First-principles data

crystal & space group & case & theory & remark & result & measured \\
\hline
Co$_{9}$Cu$_{3}$O$_{16}$ & No. 8 & - & r2SCAN+U & - & net magnetic moment 0.00 μB per atom & - \\
Fe$_{3}$Si$_{5}$ & No. 118 & - & r2SCAN & - & largest atomic moment 0.90 μB; magnetisation 0.25 T; size of the spin polarisation at Fermi level 100 %; lead of parallel spins over the best other order 42.1 meV per magnetic atom & - \\
Ga$_{5}$CoFe$_{2}$ & No. 123 & - & r2SCAN & - & largest atomic moment 2.31 μB; magnetisation 0.33 T; size of the spin polarisation at Fermi level 39 %; lead of parallel spins over the best other order -6 meV per magnetic atom & - \\
Ni$_{2}$Gd$_{2}$O$_{5}$ & No. 14 & - & r2SCAN+U & - & formation energy -2.55 eV per atom & - \\
Mo$_{3}$AlN$_{5}$ & No. 129 & - & r2SCAN & - & volume 11.5 Å³ per atom & - \\
Ti$_{2}$La$_{2}$O$_{3}$Te$_{2}$ & No. 139 & - & r2SCAN+U & - & net magnetic moment 0.00 μB per atom & - \\
Mn$_{6}$Cr$_{2}$Ti$_{3}$Zr(20$\bar{2}$1) surface & No. 156 & - & r2SCAN & - & surface energy 2.02 J/m² & - \\
OsMn$_{2}$Tc(001) surface & No. 123 & - & r2SCAN & - & surface energy 2.64 J/m² & - \\
GaPt$_{2}$Se$_{5}$F & No. 62 & - & r2SCAN+rVV10 & - & calculated band gap 0.17 eV & - \\
Cr$_{2}$Nb$_{2}$C$_{3}$ & No. 166 & double counting: fixed, bands: pbesol, kelvin: 600 & PBEsol+DMFT at 600 K with a fixed double counting & - & magnetic ions' share of the states at the poorer edge of the gap by DMFT, taken as 0 if there is no gap or a wide band sets it 0.00 % & - \\
TiInN$_{2}$ & No. 129 & - & r2SCAN & - & net magnetic moment 0.00 μB per atom & - \\
NiGeF7 & I4/m & - & r2SCAN+U+rVV10 & the magnetic order is undecided & largest atomic moment 1.16 μB; magnetisation 0.11 T; size of the spin polarisation at Fermi level 100 %; lead of parallel spins over the best other order 0.1 meV per magnetic atom & - \\
Mn$_{5}$Cu$_{3}$LiO$_{12}$ & No. 24 & - & r2SCAN+U & - & bulk modulus 154 GPa & - \\
Ti$_{2}$HfO$_{5}$ & No. 63 & - & r2SCAN+U & the magnetic order is undecided & lead of parallel spins over the best other order -4.3 meV per magnetic atom & - \\
Zn3InSi & P3 & - & r2SCAN & - & formation energy 0.07 eV per atom & - \\
Li$_{5}$BO$_{4}$ & No. 59 & - & r2SCAN & - & volume 7.9 Å³ per atom & - \\
Y2Cr2S5 & P21 & - & r2SCAN+rVV10 & - & formation energy -1.72 eV per atom & - \\
GeTa$_{2}$O$_{7}$ & No. 52 & - & r2SCAN+rVV10 & - & net magnetic moment 0.00 μB per atom & - \\
AlPO$_{4}$ & No. 227 & - & r2SCAN & - & bulk modulus 246 GPa & AlPO4 (berlinite, P3121): bulk modulus 29.3 GPa (298 K, adiabatic, constant electric field) \\
ScY$_{3}$Si$_{3}$ & No. 193 & - & r2SCAN & - & calculated band gap 0.00 eV & - \\
CuYTe$_{2}$(01$\bar{1}$2) surface & No. 156 & - & r2SCAN & - & surface energy 0.35 J/m² & - \\
Sc$_{3}$Ge$_{2}$ & No. 67 & - & PET-MAD, harmonic, on a structure that the potential relaxed and DFT didn't & - & lowest optical phonon at Γ (negative if imaginary) by a learned potential 36 cm⁻¹; highest phonon at Γ without the LO shift by a learned potential 332 cm⁻¹; lowest phonon among the waves that double the cell (negative if imaginary) by a learned potential 19 cm⁻¹; most imaginary phonon (negative, or 0 if there is none) by a learned potential 0 cm⁻¹; top of the phonon spectrum by a learned potential 332 cm⁻¹; mean phonon frequency by a learned potential 177 cm⁻¹ & - \\
CuMnBaAsTe & No. 129 & - & HSE06 & - & calculated band gap 1.02 eV & - \\
Os$_{2}$Na$_{3}$Sb$_{5}$ & No. 7 & - & r2SCAN & - & net magnetic moment 0.00 μB per atom & - \\